Calculated properties

α-cristobalite SiO2(101) with 4.9 single silanols per nm², band of the bend of OH bonded to Si (2 modes per cell) at the reacting site after the step O-H* + Si(nPr)Cl3 → O-Si(nPr)Cl2* + HCl, 1.6 nm² cell by r²SCAN+rVV10 (remark: not checked against measurements; the product may have lower forms; less sure, as it couples to atoms that were held) => IR intensity per cell with the field normal to the surface 150 km/mol